## an isolated pair of neutral F and Na atoms, lowest electronic state found, the interaction energy over the bare nuclei's repulsion
scalar-relativistic r²SCAN results
remark: not checked against measurements
screening function (1.4 Å apart): -0.000564
screening function (1.5 Å apart): -0.00271

## reaction Rh(acac)(cod)* → Rh(cyclo[CH2CH2CHCHCH2CHCHCH])(acac)* + H* on Rh(111) precovered with 10.2 H per nm², 1.57 nm² cell, acac: acetylacetonate, cod: 1,5-cyclooctadiene
harmonic transition-state theory on r²SCAN+rVV10//rev-vdW-DF2 results
remark: the same calculation in rev-vdW-DF2 missed its lab check on clean surfaces' barriers; the slab's lower magnetic state isn't used; may be too fast, as any rise to the separated fragments isn't counted
log10 of the forward rate constant in s⁻¹ (200 °C): 5.0
log10 of the forward rate constant in s⁻¹ (300 °C): 6.4
log10 of the forward rate constant in s⁻¹ (400 °C): 7.3

## amorphous SiO2 with 4.1 Si-CH3 per nm², Zr atom (in a molecule with no bond to the surface; bonded to 4 N) of intact adsorbed Zr(NEtMe)4, coverage 0.69 per nm²
HSE06 ΔSCF on r²SCAN+rVV10 geometries results
remark: not checked against measurements; one small patch, and a learned potential made the glass; less sure for a transition metal in a compound
core-level Zr 3d5/2 binding-energy shift (relative to Zr bonded to 4 N in gaseous Zr(NEtMe)4): -0.64 eV

## reaction Ru(Me-amd)* + O* → Ru(CH3NC(CH3)NCH2)* + OH* on Ru(10-11), Me-amd: N,N'-dimethylacetamidinate
RPBE//rev-vdW-DF2 results
remark: this method puts whole depositions too far uphill
reaction energy (each species adsorbed separately): -0.04 eV